tetragonal CaZn2Al2 (P4/nmm, No. 129) by r2SCAN+SOC (remark: doubtful) → density of states N(E) averaged over approximately EF ± 0.2 eV 0.307 states/eV per atom
tetragonal Cr2Zn (I4/mmm, No. 139) by optB86b-vdW (remark: not the ground state; doubtful) → density of states N(E) averaged over approximately EF ± 0.2 eV 0.816 states/eV per atom, average electron speed at the Fermi level 2.054 10⁵ m/s
monoclinic Ta2VCo2Ni (C2/m, No. 12) by PBEsol+SOC → density of states N(E) averaged over approximately EF ± 0.2 eV 1.114 states/eV per atom
BaCaSb2N2 (P-4m2) by HISS (remark: doubtful) → density of states N(E) averaged over approximately EF ± 0.2 eV 0.304 states/eV per atom
cubic BaMoO3, uniaxially strained by +1% along [001] by HSE12s → density of states N(E) averaged over approximately EF ± 0.2 eV 0.328 states/eV per atom, E_strain -0.242 meV/atom, uniaxial stress (tension positive) 0.460 GPa
WCrSi2C4 (P3m1) by PBEsol+SOC → density of states N(E) averaged over approximately EF ± 0.2 eV 0.390 states/eV per atom, maximum local spin moment 1.721 Bohr magnetons, maximum magnitude of the site-projected orbital moment 0.018 Bohr magnetons
tetragonal MoPdNi2Ge2 (P4mm, No. 99), uniaxially strained by -1.5% along [001] by r2SCAN meta-GGA → density of states N(E) averaged over approximately EF ± 0.2 eV 0.797 states/eV per atom, E_strain 1.548 meV/atom, uniaxial stress (tension positive) -2.531 GPa
cubic Co4Ti3Al (Im-3m, No. 229), in the Co4Ti3Fe lattice by WC → density of states N(E) averaged over approximately EF ± 0.2 eV 0.795 states/eV per atom, electron spin polarization in an energy window around EF 35.46 %, maximum local spin moment 0.714 Bohr magnetons
tetragonal Y3HfZn4 (P4/mmm, No. 123), in the Sc3HfZn4 lattice by r2SCAN meta-GGA → density of states N(E) averaged over approximately EF ± 0.2 eV 0.848 states/eV per atom
orthorhombic V5Al (Cmmm, No. 65), P = 20 GPa by r2SCAN meta-GGA → density of states N(E) averaged over approximately EF ± 0.2 eV 0.867 states/eV per atom
Sn3Se4Te2 (P-3m1) by rev-vdW-DF2 → density of states N(E) averaged over approximately EF ± 0.2 eV 0.335 states/eV per atom, modulus of rigidity (Hill average) 10.95 GPa, Young's modulus E in the Hill approximation 28.78 GPa, elastic stiffness c11 65.66 GPa, elastic stiffness c12 22.80 GPa, elastic stiffness c13 22.20 GPa
tetragonal IrRh2Pt (I-4m2, No. 119) by MS0 → density of states N(E) averaged over approximately EF ± 0.2 eV 1.146 states/eV per atom, average electron speed at the Fermi level 4.542 10⁵ m/s
Ti3Co2Ir3 (P-62m), -3.6% uniaxial strain along [0001] by HSE06 hybrid DFT → density of states N(E) averaged over approximately EF ± 0.2 eV 0.687 states/eV per atom, E_strain 19.43 meV/atom, uniaxial stress (tension positive) -13.25 GPa
tetragonal WRu2Ni (P4/mmm, No. 123) by HSE03 → density of states N(E) averaged over approximately EF ± 0.2 eV 0.375 states/eV per atom, average electron speed at the Fermi level 6.615 10⁵ m/s
A15 V3Ir, uniaxially strained by +3% along [001] by HSE06 hybrid DFT → density of states N(E) averaged over approximately EF ± 0.2 eV 0.341 states/eV per atom, E_strain 16.43 meV/atom, uniaxial stress (tension positive) 13.04 GPa
Ta6MoW3 (Amm2) by rev-vdW-DF2 → density of states N(E) averaged over approximately EF ± 0.2 eV 0.839 states/eV per atom
trigonal TiNbNi2Zn2 (P-3m1, No. 164) by HSE06 hybrid DFT → density of states N(E) averaged over approximately EF ± 0.2 eV 0.359 states/eV per atom
orthorhombic CoNiAgAl (Pmm2, No. 25) by DFT (PBEsol) → density of states N(E) averaged over approximately EF ± 0.2 eV 0.890 states/eV per atom, average electron speed at the Fermi level 2.479 10⁵ m/s, electron spin polarization in an energy window around EF -40.02 %, modulus of rigidity (Hill average) 54.76 GPa, Young's modulus E in the Hill approximation 147.4 GPa, maximum local spin moment 0.835 Bohr magnetons
orthorhombic MnNiIrPt (Pmmm, No. 47) by r2SCAN meta-GGA → density of states N(E) averaged over approximately EF ± 0.2 eV 0.903 states/eV per atom, average electron speed at the Fermi level 3.318 10⁵ m/s, electron spin polarization in an energy window around EF 33.56 %, maximum local spin moment 3.626 Bohr magnetons
tetragonal Al3TiRh4 (P4/mmm, No. 123) by WC → density of states N(E) averaged over approximately EF ± 0.2 eV 0.543 states/eV per atom
orthorhombic VCu (Pmma, No. 51), in the VPt lattice by MS-B86bl → density of states N(E) averaged over approximately EF ± 0.2 eV 1.005 states/eV per atom, average electron speed at the Fermi level 2.759 10⁵ m/s
tetragonal Ru2CoAl3 (P4/mmm, No. 123) by HSE06 hybrid DFT → density of states N(E) averaged over approximately EF ± 0.2 eV 0.363 states/eV per atom, modulus of rigidity (Hill average) 130.8 GPa, Young's modulus E in the Hill approximation 325.6 GPa, elastic stiffness c11 382.0 GPa, elastic stiffness c12 108.9 GPa, elastic stiffness c13 137.4 GPa
TiPt2Se5Te (Cm), at 6 GPa by TPSS → density of states N(E) averaged over approximately EF ± 0.2 eV 0.196 states/eV per atom
orthorhombic Ti2RuSi2 (Immm, No. 71), (001) plane strained biaxially by -0.8% by r2SCAN meta-GGA → density of states N(E) averaged over approximately EF ± 0.2 eV 0.595 states/eV per atom, E_strain 2.763 meV/atom, average in-plane stress (tensile positive) -3.885 GPa